First-principles data

With r²SCAN shifted to the HSE06 gap+SOC, we obtain for LiTlSrCl4 (P21/m) a direct absorption edge (α = 1 μm⁻¹) of 5.29 eV, a calculated absorption onset energy minus bandgap of 0.21 eV, a direct absorption edge (α = 10 μm⁻¹) of 5.34 eV, a coefficient of direct absorption for 589 nm light of 0.00 per μm and an ideal PCE at 0.5 μm absorber thickness (direct transitions only) of 0.0 %. With r²SCAN shifted to the HSE06 gap, we obtain for K$_{2}$Tl$_{2}$ZnF$_{6}$ (C2/m, #12) a direct absorption edge (α = 1 μm⁻¹) of 4.96 eV, a calculated absorption onset energy minus bandgap of 0.45 eV, a direct absorption edge (α = 10 μm⁻¹) of 5.07 eV, a coefficient of direct absorption for 589 nm light of 0.00 per μm and an ideal PCE at 0.5 μm absorber thickness (direct transitions only) of 0.0 %.